Relaxed structures from a DFT study of atomic H adsorbed on Mo(321) precovered with 1.2 C6H6 per nm²

They can include metastable forms and reference structures, such as a clean host or a free molecule. Learned potentials proposed many of the starting structures, and made any amorphous part.

A slab (C12H13Mo99), relaxed in rev-vdW-DF2 with the first 45 atoms held:
124
Lattice="13.6343 0 0 -5.9991 12.2436 0 0 0 25" pbc="T T F"
Mo 0 0 6
Mo 2.363 1.36 6
Mo 4.727 2.721 6
Mo 7.09 4.081 6
Mo 9.453 5.442 6
Mo -1.818 6.802 6
Mo 0.545 8.162 6
Mo 2.909 9.523 6
Mo 5.272 10.883 6
Mo 9.271 0.291 6.841
Mo 11.635 1.652 6.841
Mo 0.364 3.012 6.841
Mo 2.727 4.373 6.841
Mo 5.09 5.733 6.841
Mo 7.453 7.093 6.841
Mo -3.818 8.454 6.841
Mo -1.454 9.814 6.841
Mo 0.909 11.175 6.841
Mo 4.908 0.583 7.683
Mo 7.272 1.943 7.683
Mo 9.635 3.304 7.683
Mo -1.636 4.664 7.683
Mo 0.727 6.025 7.683
Mo 3.09 7.385 7.683
Mo 5.454 8.745 7.683
Mo 7.817 10.106 7.683
Mo -3.454 11.466 7.683
Mo 0.545 0.875 8.525
Mo 2.909 2.235 8.525
Mo 5.272 3.595 8.525
Mo 7.635 4.956 8.525
Mo 9.998 6.316 8.525
Mo -1.272 7.677 8.525
Mo 1.091 9.037 8.525
Mo 3.454 10.397 8.525
Mo 5.817 11.758 8.525
Mo 9.817 1.166 9.366
Mo 12.18 2.526 9.366
Mo 0.909 3.887 9.366
Mo 3.272 5.247 9.366
Mo 5.636 6.608 9.366
Mo 7.999 7.968 9.366
Mo -3.272 9.328 9.366
Mo -0.909 10.689 9.366
Mo 1.454 12.049 9.366
Mo 3.095 0.118 10.223
Mo 5.461 1.468 10.222
Mo 7.825 2.834 10.211
Mo 10.179 4.2 10.214
Mo -1.091 5.556 10.215
Mo 1.273 6.917 10.216
Mo 3.644 8.271 10.22
Mo 6.008 9.644 10.204
Mo -5.267 10.999 10.219
Mo 5.85 4.486 11.04
Mo 8.206 5.856 11.041
Mo 1.657 9.925 11.034
Mo 4.027 11.294 11.041
Mo 12.377 0.425 11.086
Mo 1.114 1.785 11.07
Mo 3.485 3.139 11.073
Mo -3.08 7.221 11.091
Mo -0.701 8.578 11.069
Mo 8.025 0.673 11.862
Mo 10.384 2.069 11.928
Mo -0.892 3.444 11.908
Mo 1.469 4.798 11.909
Mo 3.823 6.129 11.87
Mo 6.205 7.483 11.867
Mo 8.56 8.871 11.933
Mo -2.709 10.245 11.905
Mo -0.349 11.571 11.881
Mo 6.044 2.344 12.745
Mo 8.389 3.709 12.746
Mo 4.206 9.123 12.715
Mo 3.675 0.961 12.806
Mo 10.728 5.074 12.802
Mo -0.536 6.429 12.775
Mo 1.859 7.793 12.763
Mo 6.533 10.538 12.78
Mo -4.707 11.864 12.792
Mo 12.918 1.264 13.482
Mo 1.584 2.617 13.5
Mo 3.987 3.967 13.469
Mo 6.37 5.414 13.539
Mo -2.549 8.066 13.482
Mo -0.221 9.416 13.461
Mo 2.184 10.847 13.524
Mo 8.71 6.65 13.635
Mo 4.525 12.089 13.648
Mo 8.497 1.654 14.242
Mo -0.36 4.263 14.242
Mo 2.025 5.625 14.23
Mo 6.662 8.494 14.243
Mo 6.219 0.1 14.309
H 3.32 2.259 14.294
Mo 10.963 2.875 14.256
Mo 4.379 6.881 14.286
Mo -4.501 9.686 14.25
Mo -2.129 11.053 14.258
C 3.371 11.068 15.642
C 7.541 5.7 15.653
C 6.093 5.998 15.844
H 3.655 10.03 15.834
C 1.932 11.38 15.845
H 7.836 4.672 15.876
C 8.556 6.712 15.874
C 4.402 12.063 15.875
C 9.99 1.204 16.11
C 8.127 8.092 16.115
C 7.59 0.535 16.204
C 5.737 7.396 16.203
H 5.377 11.736 16.245
H 9.531 6.395 16.258
H 5.551 5.207 16.373
H 1.378 10.589 16.36
C 8.632 1.502 16.456
H 10.772 1.895 16.485
C 6.765 8.371 16.465
H 8.899 8.791 16.496
H 6.64 0.712 16.737
H 4.779 7.56 16.724
H 8.389 2.447 16.948
H 6.507 9.319 16.942

A slab (C12H13Mo99), relaxed in rev-vdW-DF2 with the first 45 atoms held:
124
Lattice="13.6343 0 0 -5.9991 12.2436 0 0 0 25" pbc="T T F"
Mo 0 0 6
Mo 2.363 1.36 6
Mo 4.727 2.721 6
Mo 7.09 4.081 6
Mo 9.453 5.442 6
Mo -1.818 6.802 6
Mo 0.545 8.162 6
Mo 2.909 9.523 6
Mo 5.272 10.883 6
Mo 9.271 0.291 6.841
Mo 11.635 1.652 6.841
Mo 0.364 3.012 6.841
Mo 2.727 4.373 6.841
Mo 5.09 5.733 6.841
Mo 7.453 7.093 6.841
Mo -3.818 8.454 6.841
Mo -1.454 9.814 6.841
Mo 0.909 11.175 6.841
Mo 4.908 0.583 7.683
Mo 7.272 1.943 7.683
Mo 9.635 3.304 7.683
Mo -1.636 4.664 7.683
Mo 0.727 6.025 7.683
Mo 3.09 7.385 7.683
Mo 5.454 8.745 7.683
Mo 7.817 10.106 7.683
Mo -3.454 11.466 7.683
Mo 0.545 0.875 8.525
Mo 2.909 2.235 8.525
Mo 5.272 3.595 8.525
Mo 7.635 4.956 8.525
Mo 9.998 6.316 8.525
Mo -1.272 7.677 8.525
Mo 1.091 9.037 8.525
Mo 3.454 10.397 8.525
Mo 5.817 11.758 8.525
Mo 9.817 1.166 9.366
Mo 12.18 2.526 9.366
Mo 0.909 3.887 9.366
Mo 3.272 5.247 9.366
Mo 5.636 6.608 9.366
Mo 7.999 7.968 9.366
Mo -3.272 9.328 9.366
Mo -0.909 10.689 9.366
Mo 1.454 12.049 9.366
Mo 3.094 0.117 10.206
Mo 5.457 1.476 10.216
Mo 7.826 2.831 10.215
Mo 10.189 4.197 10.21
Mo -1.088 5.553 10.226
Mo 1.27 6.921 10.219
Mo 3.63 8.277 10.214
Mo 6.003 9.635 10.22
Mo -5.267 10.998 10.215
Mo 12.381 0.408 11.037
Mo -3.061 7.217 11.045
Mo -0.71 8.574 11.047
Mo 4.019 11.288 11.039
Mo 1.107 1.775 11.086
Mo 3.486 3.142 11.067
Mo 5.845 4.494 11.065
Mo 8.216 5.862 11.068
Mo 1.643 9.938 11.091
Mo 8.007 0.691 11.879
Mo 10.383 2.046 11.873
Mo -0.891 3.42 11.931
Mo 1.485 4.798 11.907
Mo 3.843 6.158 11.901
Mo 6.175 7.491 11.862
Mo 8.552 8.858 11.905
Mo -2.705 10.21 11.868
Mo -0.358 11.594 11.928
Mo 6.578 10.479 12.74
Mo 3.65 0.994 12.777
Mo 6.053 2.328 12.794
Mo 8.389 3.69 12.761
Mo 10.746 5.105 12.769
Mo -0.518 6.413 12.763
Mo 1.812 7.793 12.78
Mo 4.203 9.162 12.763
Mo -4.736 11.864 12.768
Mo 1.65 2.616 13.489
Mo 3.981 3.955 13.482
Mo 6.323 5.322 13.471
Mo 8.677 6.707 13.452
Mo -2.554 8.146 13.542
Mo 2.172 10.804 13.454
Mo 4.552 12.212 13.535
Mo 12.896 1.192 13.628
Mo -0.215 9.37 13.637
Mo -0.298 4.228 14.247
Mo 2.027 5.609 14.227
Mo 4.397 6.982 14.224
Mo 6.255 0.158 14.261
Mo 8.59 1.489 14.323
Mo 10.853 3.055 14.25
Mo 6.702 8.33 14.271
Mo -4.549 9.641 14.334
Mo -2.263 11.181 14.258
C 11.755 0.228 15.639
H 7.817 9.086 15.628
C -1.35 8.35 15.653
C 10.313 0.536 15.847
H -1.073 7.31 15.847
C 12.778 1.234 15.859
C -2.778 8.685 15.873
C -0.3 9.329 15.858
H 6.048 11.441 15.856
C -1.277 2.615 16.105
C -0.692 10.723 16.073
H 0.117 0.911 16.24
C 9.966 1.929 16.22
H 0.672 8.987 16.223
C -3.094 10.085 16.243
H -3.344 7.901 16.386
H 0.107 11.411 16.425
H 3.763 11.984 16.359
C 11.002 2.902 16.466
H -0.497 3.31 16.479
C -2.036 11.04 16.458
H 9.017 2.099 16.756
H -4.026 10.276 16.791
H 10.75 3.853 16.941
H -2.255 11.996 16.938

A slab (C12H13Mo99), relaxed in rev-vdW-DF2 with the first 45 atoms held:
124
Lattice="13.6343 0 0 -5.9991 12.2436 0 0 0 25" pbc="T T F"
Mo 0 0 6
Mo 2.363 1.36 6
Mo 4.727 2.721 6
Mo 7.09 4.081 6
Mo 9.453 5.442 6
Mo -1.818 6.802 6
Mo 0.545 8.162 6
Mo 2.909 9.523 6
Mo 5.272 10.883 6
Mo 9.271 0.291 6.841
Mo 11.635 1.652 6.841
Mo 0.364 3.012 6.841
Mo 2.727 4.373 6.841
Mo 5.09 5.733 6.841
Mo 7.453 7.093 6.841
Mo -3.818 8.454 6.841
Mo -1.454 9.814 6.841
Mo 0.909 11.175 6.841
Mo 4.908 0.583 7.683
Mo 7.272 1.943 7.683
Mo 9.635 3.304 7.683
Mo -1.636 4.664 7.683
Mo 0.727 6.025 7.683
Mo 3.09 7.385 7.683
Mo 5.454 8.745 7.683
Mo 7.817 10.106 7.683
Mo -3.454 11.466 7.683
Mo 0.545 0.875 8.525
Mo 2.909 2.235 8.525
Mo 5.272 3.595 8.525
Mo 7.635 4.956 8.525
Mo 9.998 6.316 8.525
Mo -1.272 7.677 8.525
Mo 1.091 9.037 8.525
Mo 3.454 10.397 8.525
Mo 5.817 11.758 8.525
Mo 9.817 1.166 9.366
Mo 12.18 2.526 9.366
Mo 0.909 3.887 9.366
Mo 3.272 5.247 9.366
Mo 5.636 6.608 9.366
Mo 7.999 7.968 9.366
Mo -3.272 9.328 9.366
Mo -0.909 10.689 9.366
Mo 1.454 12.049 9.366
Mo 3.096 0.107 10.213
Mo 5.461 1.475 10.209
Mo 7.816 2.833 10.221
Mo 10.181 4.196 10.217
Mo -1.091 5.555 10.224
Mo 1.272 6.918 10.222
Mo 3.638 8.277 10.211
Mo 6 9.644 10.207
Mo -5.271 11.002 10.219
Mo 5.844 4.494 11.038
Mo 8.201 5.854 11.045
Mo -0.71 8.568 11.041
Mo 1.651 9.932 11.04
Mo 12.387 0.426 11.065
Mo 1.119 1.782 11.07
Mo 3.492 3.137 11.069
Mo -3.082 7.217 11.092
Mo 4.012 11.295 11.085
Mo 8.009 0.701 11.926
Mo 10.368 2.061 11.869
Mo -0.889 3.434 11.919
Mo 1.473 4.791 11.896
Mo 3.826 6.136 11.877
Mo 6.195 7.489 11.866
Mo 8.544 8.872 11.93
Mo -2.722 10.214 11.881
Mo -0.347 11.569 11.875
Mo 1.853 7.765 12.744
Mo 3.658 0.967 12.759
Mo 6.017 2.383 12.769
Mo 8.398 3.681 12.762
Mo 10.718 5.065 12.787
Mo -0.529 6.442 12.77
Mo 4.169 9.148 12.765
Mo 6.554 10.529 12.774
Mo -4.681 11.848 12.793
Mo 12.884 1.253 13.473
Mo 1.597 2.587 13.479
Mo 3.949 3.977 13.465
Mo 6.358 5.42 13.527
Mo -2.558 8.084 13.456
Mo -0.18 9.498 13.537
Mo 4.545 12.17 13.476
Mo 8.695 6.647 13.634
Mo 2.163 10.721 13.629
Mo 2.021 5.593 14.227
Mo 6.642 8.475 14.248
Mo 6.12 0.34 14.25
Mo 8.617 1.524 14.25
Mo 10.921 2.936 14.296
Mo -0.365 4.228 14.251
Mo 4.378 6.915 14.302
Mo -4.493 9.681 14.262
Mo -2.147 11.016 14.321
H -1.568 3.678 15.628
C 7.534 5.651 15.647
C 1.011 9.765 15.645
C 6.092 5.955 15.844
C -0.43 10.073 15.848
H 7.828 4.619 15.854
C 8.556 6.655 15.869
H 1.303 8.735 15.864
C 2.033 10.774 15.86
C 8.134 8.036 16.108
C 1.611 12.154 16.111
H 9.532 6.33 16.243
C 5.742 7.349 16.212
H 3.008 10.451 16.24
C -0.779 11.467 16.218
H 5.54 5.159 16.354
H -0.981 9.277 16.362
C 6.255 0.195 16.47
H 8.389 0.607 16.486
C 6.776 8.322 16.462
H 8.911 8.735 16.481
H 4.791 7.515 16.748
H -1.732 11.638 16.748
H 6 1.147 16.94
H 6.525 9.276 16.932

A slab (C12H13Mo99), relaxed in rev-vdW-DF2 with the first 45 atoms held:
124
Lattice="13.6343 0 0 -5.9991 12.2436 0 0 0 25" pbc="T T F"
Mo 0 0 6
Mo 2.363 1.36 6
Mo 4.727 2.721 6
Mo 7.09 4.081 6
Mo 9.453 5.442 6
Mo -1.818 6.802 6
Mo 0.545 8.162 6
Mo 2.909 9.523 6
Mo 5.272 10.883 6
Mo 9.271 0.291 6.841
Mo 11.635 1.652 6.841
Mo 0.364 3.012 6.841
Mo 2.727 4.373 6.841
Mo 5.09 5.733 6.841
Mo 7.453 7.093 6.841
Mo -3.818 8.454 6.841
Mo -1.454 9.814 6.841
Mo 0.909 11.175 6.841
Mo 4.908 0.583 7.683
Mo 7.272 1.943 7.683
Mo 9.635 3.304 7.683
Mo -1.636 4.664 7.683
Mo 0.727 6.025 7.683
Mo 3.09 7.385 7.683
Mo 5.454 8.745 7.683
Mo 7.817 10.106 7.683
Mo -3.454 11.466 7.683
Mo 0.545 0.875 8.525
Mo 2.909 2.235 8.525
Mo 5.272 3.595 8.525
Mo 7.635 4.956 8.525
Mo 9.998 6.316 8.525
Mo -1.272 7.677 8.525
Mo 1.091 9.037 8.525
Mo 3.454 10.397 8.525
Mo 5.817 11.758 8.525
Mo 9.817 1.166 9.366
Mo 12.18 2.526 9.366
Mo 0.909 3.887 9.366
Mo 3.272 5.247 9.366
Mo 5.636 6.608 9.366
Mo 7.999 7.968 9.366
Mo -3.272 9.328 9.366
Mo -0.909 10.689 9.366
Mo 1.454 12.049 9.366
Mo 3.094 0.117 10.221
Mo 5.455 1.472 10.22
Mo 7.82 2.833 10.22
Mo 10.184 4.195 10.212
Mo -1.092 5.556 10.213
Mo 1.274 6.92 10.213
Mo 3.646 8.272 10.219
Mo 6.01 9.646 10.212
Mo -5.263 11.003 10.218
Mo 5.84 4.483 11.037
Mo 8.204 5.851 11.044
Mo 12.379 0.428 11.085
Mo 1.104 1.785 11.078
Mo 3.483 3.14 11.07
Mo -3.076 7.22 11.085
Mo -0.703 8.581 11.064
Mo 1.665 9.936 11.069
Mo 4.038 11.301 11.059
Mo 8.03 0.677 11.878
Mo 10.372 2.07 11.873
Mo -0.905 3.449 11.918
Mo 1.471 4.795 11.904
Mo 3.822 6.132 11.873
Mo 6.201 7.475 11.863
Mo 8.565 8.865 11.928
Mo -2.701 10.243 11.907
Mo -0.343 11.596 11.9
Mo 8.391 3.706 12.729
Mo 4.202 9.131 12.744
Mo 6.559 10.504 12.735
Mo 3.645 0.971 12.806
Mo 6.047 2.352 12.751
Mo 10.71 5.082 12.794
Mo -0.522 6.426 12.78
Mo 1.863 7.775 12.778
Mo -4.716 11.859 12.788
Mo 2.135 10.753 13.444
Mo 12.909 1.276 13.542
Mo 1.584 2.64 13.493
Mo 3.993 3.975 13.475
Mo 6.363 5.395 13.532
Mo -2.54 8.061 13.478
Mo -0.212 9.393 13.482
Mo 4.535 12.15 13.613
Mo 8.703 6.647 13.654
Mo 6.204 0.161 14.229
Mo -0.345 4.302 14.232
Mo 2.03 5.62 14.246
Mo 6.672 8.461 14.233
Mo -2.153 11.043 14.239
Mo 8.49 1.514 14.251
H 3.31 2.264 14.294
Mo 10.889 2.934 14.288
Mo 4.376 6.898 14.296
Mo -4.488 9.672 14.252
C 12.168 0.293 15.644
C 7.54 5.63 15.647
H 7.079 11.931 15.696
H 7.819 4.593 15.848
C 6.101 5.948 15.847
C 4.917 11.838 15.824
C 8.576 6.62 15.879
C 9.726 0.357 16.023
C 12.262 1.697 16.015
H 4.916 10.771 16.045
C 8.168 8.007 16.101
C 9.788 1.812 16.236
C 5.764 7.348 16.201
H -0.397 2.073 16.337
H 9.546 6.29 16.259
C 11.096 2.426 16.424
H 5.544 5.162 16.366
C 6.809 8.312 16.445
H 2.852 12.059 16.394
H 8.95 8.699 16.474
H 4.815 7.529 16.735
H 8.962 2.269 16.797
H 6.575 9.259 16.937
H 11.199 3.296 17.076

A slab (C12H12Mo99), relaxed in rev-vdW-DF2 with the first 45 atoms held:
123
Lattice="13.6343 0 0 -5.9991 12.2436 0 0 0 25" pbc="T T F"
Mo 0 0 6
Mo 2.363 1.36 6
Mo 4.727 2.721 6
Mo 7.09 4.081 6
Mo 9.453 5.442 6
Mo -1.818 6.802 6
Mo 0.545 8.162 6
Mo 2.909 9.523 6
Mo 5.272 10.883 6
Mo 9.271 0.291 6.841
Mo 11.635 1.652 6.841
Mo 0.364 3.012 6.841
Mo 2.727 4.373 6.841
Mo 5.09 5.733 6.841
Mo 7.453 7.093 6.841
Mo -3.818 8.454 6.841
Mo -1.454 9.814 6.841
Mo 0.909 11.175 6.841
Mo 4.908 0.583 7.683
Mo 7.272 1.943 7.683
Mo 9.635 3.304 7.683
Mo -1.636 4.664 7.683
Mo 0.727 6.025 7.683
Mo 3.09 7.385 7.683
Mo 5.454 8.745 7.683
Mo 7.817 10.106 7.683
Mo -3.454 11.466 7.683
Mo 0.545 0.875 8.525
Mo 2.909 2.235 8.525
Mo 5.272 3.595 8.525
Mo 7.635 4.956 8.525
Mo 9.998 6.316 8.525
Mo -1.272 7.677 8.525
Mo 1.091 9.037 8.525
Mo 3.454 10.397 8.525
Mo 5.817 11.758 8.525
Mo 9.817 1.166 9.366
Mo 12.18 2.526 9.366
Mo 0.909 3.887 9.366
Mo 3.272 5.247 9.366
Mo 5.636 6.608 9.366
Mo 7.999 7.968 9.366
Mo -3.272 9.328 9.366
Mo -0.909 10.689 9.366
Mo 1.454 12.049 9.366
Mo 3.094 0.118 10.206
Mo 5.458 1.477 10.217
Mo 7.826 2.828 10.213
Mo 10.19 4.196 10.207
Mo -1.084 5.553 10.224
Mo 1.274 6.922 10.217
Mo 3.637 8.277 10.22
Mo 6.001 9.638 10.223
Mo -5.268 10.999 10.212
Mo 12.379 0.409 11.038
Mo -3.061 7.214 11.041
Mo -0.707 8.575 11.045
Mo 4.019 11.29 11.042
Mo 1.108 1.776 11.085
Mo 3.486 3.143 11.066
Mo 5.847 4.5 11.069
Mo 8.22 5.857 11.07
Mo 1.646 9.938 11.093
Mo 8.006 0.693 11.882
Mo 10.384 2.047 11.875
Mo -0.893 3.421 11.929
Mo 1.487 4.801 11.906
Mo 3.846 6.159 11.906
Mo 6.199 7.509 11.9
Mo 8.555 8.855 11.879
Mo -2.709 10.211 11.868
Mo -0.359 11.591 11.93
Mo 6.581 10.49 12.741
Mo 3.648 1.004 12.774
Mo 6.051 2.327 12.796
Mo 8.389 3.69 12.762
Mo 10.747 5.11 12.768
Mo -0.516 6.414 12.762
Mo 1.812 7.8 12.783
Mo 4.195 9.171 12.767
Mo -4.736 11.867 12.764
Mo 1.646 2.624 13.488
Mo 3.985 3.956 13.484
Mo 6.326 5.303 13.481
Mo 8.68 6.696 13.466
Mo -2.547 8.146 13.531
Mo 2.171 10.812 13.457
Mo 4.551 12.221 13.539
Mo 12.896 1.198 13.626
Mo -0.208 9.372 13.635
Mo -0.303 4.233 14.247
Mo 2.029 5.616 14.231
Mo 4.367 6.962 14.218
Mo 6.754 8.319 14.218
Mo -2.262 11.203 14.247
Mo 6.236 0.159 14.265
Mo 8.586 1.494 14.325
Mo 10.852 3.066 14.251
Mo -4.531 9.635 14.304
C 11.752 0.249 15.64
C -1.364 8.383 15.648
C 10.309 0.554 15.849
C -2.806 8.689 15.845
C 12.772 1.26 15.859
H -1.071 7.35 15.856
C -0.341 9.387 15.867
H 6.047 11.463 15.862
C -1.287 2.64 16.108
C -0.761 10.77 16.099
H 0.112 0.94 16.241
C 9.959 1.946 16.222
H 0.635 9.063 16.242
C -3.153 10.084 16.214
H -3.358 7.894 16.359
H 3.762 12 16.363
C 10.992 2.921 16.47
H -0.509 3.338 16.482
C -2.118 11.056 16.462
H 0.018 11.468 16.474
H -4.105 10.254 16.745
H 9.007 2.115 16.752
H 10.735 3.873 16.94
H -2.37 12.011 16.931
